Simulation summary

C4H6N4O3Se2 (P-1) (-1.6% biaxial strain in the (100) plane) was studied in rVV10, where its energy relative to the unstrained cell equals 0.473 meV/atom and its mean in-plane stress, positive in tension equals -0.412 GPa.
Within PBEsol, Ta2Co (I4/mcm) (-1.5% uniaxial strain along [110]) is found to have an energy relative to the unstrained cell of 2.140 meV/atom and a uniaxial stress, positive in tension of -2.910 GPa.